Si-terminated TiSi(210) (lattice constants b < c < a) with adsorbed SiCH3 / RPBE//rev-vdW-DF2 (remark: the same calculation in rev-vdW-DF2 missed its lab check) / E_f [CH4(g)/SiH4(g)/H2(g) reference]: 0.84 eV
the gas-phase reaction ZnCl2(py) → ZnCl2 + pyridine, py: pyridine / PBE0-D3(BJ) (remark: not checked against measurements) / BDE at 298 K: 106.4 kJ/mol / reaction entropy at 298 K and 1 bar: 144 J/(mol K)
Al_4 cluster on the bare (0001) surface of θ-TaN with Ta as the outermost layer, without surface reaction / RPBE (remark: the same calculation in r2SCAN+rVV10 missed its lab check; a larger cell may hold a lower, longer shape) / energy of the heaped or upright form less the flat-lying form: 1.31 eV
elementary step CH3C(CH3)N* + O* → CH3C(CH2)N* + OH* on Mo(111) / r²SCAN+rVV10//rev-vdW-DF2 (remark: not checked against measurements) / reaction energy with each species adsorbed separately: 0.01 eV
surface reaction C5H5* + O* → cyclo[CCHCHCHCH]* + OH* over Ru(10-11) / r²SCAN+rVV10//rev-vdW-DF2 (remark: the same calculation in rev-vdW-DF2 missed its lab check) / barrier height from the separately adsorbed reactants: 1.55 eV
isolated neutral Tc–Cd atom pair, state: lowest found, energy reference: free atoms / scalar-relativistic PBE0 (remark: not checked against measurements) / V(r = 1.4 Å): 42.67 eV / V(r = 1.5 Å): 29.17 eV / V(r = 1.6 Å): 19.83 eV / V(r = 1.8 Å): 8.531 eV / V(r = 2 Å): 3.482 eV / V(r = 2.2 Å): 1.163 eV
orthorhombic nickel monosilicide (NiSi) (Pnma), jump of one host Si atom into a neighboring Si vacancy, jump distance 3.16 Å, fractional displacement (-0.5, 0, 0.33) / RPBE + a wind-force scattering model (remark: the same calculation in r2SCAN missed its lab check; its sign is often wrong in transition metals) / electromigration wind-force coefficient K, Z*_wind × ρ, with j parallel to the jump vector (negative = force in the direction of electron flow): -41 micro-ohm cm
HCl on an isolated h-BN monolayer (no support), molecular adsorption, coverage 0.74 nm⁻² / HSE06-D3//r²SCAN+rVV10 (remark: not checked against measurements) / adsorption energy, negative when adsorption is favourable: -0.20 eV
amorphous Si3N4 with 4.3 NH2 and 4.3 NH per nm², reaction [C3H6Cl2Si]H* + RuO4 → [C3H6Cl2Si]ORuO2(OH)* at a full inhibitor layer of trichloro(propyl)silane (bound by Si(nPr)Cl3 + H* → SiC3H7Cl2* + HCl; 2.6 per nm²), 1.16 nm² cell / optB88-vdW//r²SCAN+rVV10 (remark: not checked against measurements; its edge-sharing tetrahedra may be unusually reactive; one patch of a glass that a learned potential made; the slab has a lower form) / ETS relative to the separated reactants: 0.66 eV / transition-state energy relative to the adsorbed state: 1.19 eV / reaction energy with the products still adsorbed, referenced to the separated reactants: -0.77 eV
reaction MoH2(Cp)* → MoH2* + (Cp)* on Si-terminated Mo3Si(110) / r²SCAN+rVV10//rev-vdW-DF2 (remark: the same calculation in rev-vdW-DF2 missed its lab check) / forward activation barrier from the adsorbed reactant: 2.59 eV
gaseous BeF⁻, singlet, anion of: beryllium monofluoride / ωB97X-D3(BJ) / Be Hirshfeld charge: -0.63 e / F Hirshfeld charge: -0.37 e
B-doped, O-deficient anatase TiO2 (2 B_Ti + 1 V_O in 8 f.u.), lowest in energy of the arrangements tried, cell shape and volume relaxed, space group P1, parent anatase cell axes with a ≤ b / PBEsol on r²SCAN+rVV10 geometries (remark: not checked against measurements; the anatase cell is probably only metastable) / mean Ti Born charge Z* parallel to a: 6.32 e / average Z*bb(Ti): 6.13 e / mean cc component of the Born effective charge tensor of Ti: 4.29 e / mean B Born charge Z* parallel to a: 2.14 e / average Z*bb(B): 2.28 e / mean cc component of the Born effective charge tensor of B: 3.56 e
CH2* → CH* + H* on the Si-terminated tetragonal MoSi2(112) surface / harmonic transition-state theory on RPBE//rev-vdW-DF2 (remark: the surface itself rearranges) / log10(k_rev/s⁻¹) at 300 °C, per site at unit coverages: 3.9
third transition state in the aqueous cleavage of the Si-N bond of Si(OH)3-NHSiH3 (a cluster model of silicon nitride) by F⁻, 1 further explicit water, etchant at 1 mol/L, associative path; at this point: Si-N breaks and H transfer / ωB97M-V/SMD//B3LYP-D4 / Wiberg bond index of the Si–N bond to the leaving group: 0.36 / IAO net charge q(Si) of the central atom: 1.88 e / net atomic charge of the leaving N from IAO population analysis: -0.97 e
In-Ga-O in the amorphous phase (In:Ga at. ratio 1:5), O atom (bonded to 1 In and 2 Ga; 2.97 Å from the defect) at an O vacancy holding two H (charge +2; as one H on metal and a hydroxyl; the missing O was bonded to 3 Ga; nearest metals Ga at 2.0 Å, Ga at 2.2 Å, Ga at 2.6 Å, Ga at 3.2 Å and Ga at 3.4 Å) / LAK on r²SCAN geometries (remark: such values missed their lab check; a learned potential made the glass; the sign means little, as η is near 1) / ¹⁷O C_Q: 4.06 MHz
Ga-Zn-O in the amorphous phase (Ga:Zn at. ratio 5:1), Ga atom (with a share of the trapped electrons; neighbours O at 1.86, 1.90 and 1.97 Å; nearest metal Zn at 2.46 Å; 3.35 Å from the defect) at interstitial H (charge -1; as a hydroxyl; nearest metals Ga at 2.3 Å, Zn at 2.8 Å, Ga at 3.0 Å, Ga at 3.1 Å and Ga at 3.1 Å) / HSE06 ΔSCF on r²SCAN geometries (remark: not checked against measurements; a learned potential made the glass; metals trap two of the electrons, and in HSE06 such forms are almost never as stable as charge +1; without the cell's charged background, about 0.2 eV higher per unit of positive charge) / Ga 2p binding energy relative to the average for gallium in the defect-free film: -0.91 eV
hexagonal silicon carbide (SiC) (P6_3mc), interstitial Na at the C core of the basal 90° Shockley partial, 4H polytype, Burgers vector 1/3⟨1-100⟩, line along ⟨11-20⟩, glide plane (0001), core structure: glide set, with the double-period reconstruction, one defect per 12.3 Å of line / r²SCAN / dNN(Na) at the dislocation core, q = +1: 2.18 Å / net atomic charge of Na at the dislocation core from Löwdin population analysis, charge state +1: 0.81 e / distance from the dislocation core center to the most stable site, q = +1: 1.7 Å / excess Voronoi volume of its most stable site in the clean dislocation core, for charge state +1: 3.6 %
m-hafnium oxide, Co at an interstitial site, charge +3, spin 1, about Ci symmetry, nucleus: Hf with 7 O at 2.01 to 2.30 Å, 4.72 Å from the atom with the most spin, mean of 2 alike / DD-PBE0 on HSE06 geometries (remark: hardly checked against measurements for such a metal; the isotropic part lacks core polarization) / isotropic component of the ¹⁷⁷Hf hyperfine tensor: 0.99 MHz / dipolar ¹⁷⁷Hf hyperfine coupling constant T (A∥ = a_iso + 2T): 0.35 MHz
thermal atomic layer deposition of WSi2 on Si-terminated tetragonal WSi2(112) using W((CH3)3CN)2(N(CH3)2)2 followed by SiH2I2, doses: 10 Pa for 2 s then 100 Pa for 10 s, with 5 s purges / a mean-field microkinetic model on r²SCAN+rVV10//rev-vdW-DF2 (worse than guessing on published processes) (remark: this model missed its lab check; growth from the precursor alone may be false; the model has no sink for the precursor's carbon, so any that stays limits growth; saturation is unsure, as dense layers rebuild the surface; no growth of WSi2, with solid Si3N4 favoured; that may be false, as this functional puts deposition too far uphill; not yet steady) / net growth per cycle of silicon at a deposition temperature of 300 °C: 0.022 atoms/nm² / net growth per cycle of tungsten at a deposition temperature of 300 °C: 0.011 atoms/nm²
ion-pair production in the gas phase (e + SiHFCl → SiFCl⁺ + H⁻ + e) / ωB97M-V//ωB97X-D3(BJ) (remark: not checked against measurements) / 0 K thermochemical limit for the reaction: 11.07 eV
[Ce(C2HO4)(H2O)7]²⁺ complex in water, capped square antiprismatic, doublet, ligand bound by 2 carboxyl O, protonated at carboxyl O; ligand, in any protonation state: oxalate / B3LYP-D4/C-PCM with no outer waters / Ce–O(carboxy) bond length, shortest: 2.499 Å / longest bond distance between Ce and a carboxyl O of the ligand: 2.687 Å / shortest cerium–water bond length: 2.585 Å / longest Ce–water bond distance: 2.618 Å
interstitial H near the a-HfO2/a-SiO2 interface, z = 2.3 Å into a-SiO2 (z = 0 at interface 2), nearest bonded atoms 1 O at q = +1 and 1 Si at q = -1 / r²SCAN (remark: one site in one model; shallow levels aren't counted; its depth differs with its charge) / equilibrium charge state for EF = E_VBM of a-HfO2: 1 e / stable charge q with the Fermi energy at the amorphous HfO2 conduction-band edge: -1 e
the reaction O3* → O2* + O* on Ir(111) precovered with 5.8 O per nm², 1.03 nm² cell / optB88-vdW//rev-vdW-DF2 (remark: the same calculation in rev-vdW-DF2 missed its lab check on clean surfaces' barriers; no saddle was found on the path) / ΔE from the separately adsorbed products to the top of the proposed path: 1.75 eV / energy of the highest point on the proposed path relative to the gas-phase reactant: -2.53 eV
oxygen vacancy in amorphous In–Ga–O (In:Ga = 1:2), EF − E_CBM = 0, Δμ = 0 with respect to ½O2 / HSE06 (remark: a learned potential made the glass; not checked against measurements) / sample-to-sample standard deviation of the sum of the lowest formation energy and the long-range migration barrier, charge state +2: 0.27 eV
the aqueous oxidation of the Ge-Si bond of Ge(GeH3)2(OH)-SiH3 (a cluster model of SiGe) by peracetic acid, 3 further explicit waters, etchant at 1 mol/L, multistep oxidation / ωB97M-V/C-PCM//B3LYP-D4 (remark: this method missed its lab check; the change with temperature is unreliable; the vibrations don't confirm a saddle; ωB97M-V's barriers for Ge and SiGe are far above those from measured etch rates) / log10(k_Eyring/s⁻¹) per bond at 80 °C with 1 mol/L etchant: -0.5
c-indium oxide, Ag at an interstitial site / HSE06 (remark: a lower state may be missing; a charge may not be stable; the carriers may be the host's own; this method missed its lab check) / maximum stable charge state: 3 e
oxygen vacancy near the a-Al2O3/a-InGa3Zn2O8 interface, layer: amorphous InGa3Zn2O8, distance from interface 1: 5.0 Å, bonded atoms: 2 Ga + 2 Zn / HSE06 (remark: one site in one model; shallow levels aren't counted; includes a wider rearrangement of the stack; a lower structure may be missing) / equilibrium charge state for EF = E_VBM of a-InGa3Zn2O8: 2 e / stable charge q with the Fermi energy at the amorphous InGa3Zn2O8 conduction-band edge: 0.00 e
bare TiN(100), reaction Zr(NMe2)4 → Zr(NMe2)3* + NMe2* (Zr(NMe2)4 = tetrakis(dimethylamido)zirconium), 1.16 nm² cell / optB88-vdW//r²SCAN+rVV10 (remark: r2SCAN+rVV10 missed its lab check on barriers; crowded by its periodic images) / transition-state energy relative to the adsorbed state: 1.16 eV / ETS relative to the separated reactants: -1.80 eV
Dy-doped monoclinic Hf0.5Zr0.5O2 (P21/c) with Dy on 6.25% of cation sites and charge-compensating vacancies on 1.56% of O sites, fully relaxed Hf15Zr15Dy2O63 supercell, one special quasi-random structure / r²SCAN+rVV10 / density: 7.937 g/cc / effective frequency of the polar phonons: 344 cm-1
Σ13 (31-40)[0001] symmetric tilt grain boundary in hcp Re / PBEsol (remark: not checked against measurements; the cut leaves faces that lie above the crystal's plain ones) / work of separation of the interface: 5.85 J m⁻²
a-InGaZnO4 at a low density of 5.24 g/cm³, O atom (neighbours Ga at 1.82 Å (which has 4 O), Zn at 2.09 Å (5 O), In at 2.15 Å (4 O); 3.84 Å from the defect) at interstitial H (charge -1; as H on metal; nearest metals In at 1.9 Å, In at 2.1 Å, Ga at 3.1 Å, Zn at 3.3 Å and Zn at 3.5 Å) / r²SCAN ΔSCF (remark: not checked against measurements; a learned potential made the glass; usually not the lowest form at this charge; without the cell's charged background, about 0.2 eV higher per unit of positive charge) / O 1s binding energy relative to the average for oxygen in the defect-free film: -0.46 eV
H-covered Si(001)-2×1 with rebonded SB steps, reaction Si2H6(g) + H* → SiH3* + SiH4(g) (exchange with a surface group; the molecule's Si atom gives one of its own H atoms to the leaving group, and takes the surface's) at a surface Si atom that is rebonded to a step, 4.73 nm² cell / transition-state theory on rev-vdW-DF2//r²SCAN+rVV10 (remark: not checked against measurements) / log₁₀ of the first-order rate constant for reaction from the adsorbed state, in s⁻¹, at 800 °C: 4.8 / log₁₀ of the first-order rate constant for reaction from the adsorbed state, in s⁻¹, at 1000 °C: 6.0